{"formula": "In8SnPb", "sg": "C2/m", "xc": "r2SCAN", "average bond length from Pb to its 12 closest atoms [Å]": 3.436}
{"formula": "Fe2Rh4SnPb", "sg": "Cmmm", "xc": "r2SCAN", "average bond length from Pb to its 12 closest atoms [Å]": 2.810}